L12 ScRh<sub>3</sub>; HISS; theoretical energy gap: 0.00 eV
Sc<sub>2</sub>ZrNiCu<sub>2</sub>Al<sub>3</sub> in No. 38; DFT-HSE06; theoretical energy gap: 0.00 eV
Ca5Zn4Ga in P4/mmm, (110) surface, 10.2 Å film; DFT-HSE06; theoretical energy gap: 0.00 eV
BaCu2In in R-3m; DFT-PBEsol; theoretical energy gap: 0.00 eV
(100) Zr<sub>2</sub>MoN<sub>3</sub> surface in No. 12, 17.1 Å film; DFT-HSE06; theoretical energy gap: 0.00 eV
(100) LaGa<sub>2</sub>Al<sub>4</sub> surface in No. 65, 6.3 Å film; r2SCAN+SOC; theoretical energy gap: 0.00 eV
(110) La<sub>2</sub>NSeF surface in No. 12, 11.4 Å film; HISS; theoretical energy gap: 3.32 eV
Ta in Im-3m, (311) surface, 3.5 Å film; DFT (LDA); theoretical energy gap: 0.00 eV; vs experiment: bulk Ta (Im-3m): band gap 0 eV (a metal, no gap)
(100) LaRhGeO surface in No. 129, 8.2 Å film; DFT-r2SCAN (remark: doubtful: the gap is so narrow that the bands may be crossed or inverted); theoretical energy gap: 0.04 eV
MgCd<sub>2</sub>SSe<sub>2</sub> in No. 156; HISS+SOC; theoretical energy gap: 1.35 eV
Ga<sub>2</sub>S<sub>3</sub> in No. 109; DFT-PBEsol; theoretical energy gap: 2.45 eV; vs experiment: Ga2S3 (Cc): band gap 3.4 eV
CoAu<sub>5</sub>, (101) surface slab, about 11 Å thick ({331} on the underlying cubic axes), with Ag for the outermost Au; DFT-HSE06; theoretical energy gap: 0.00 eV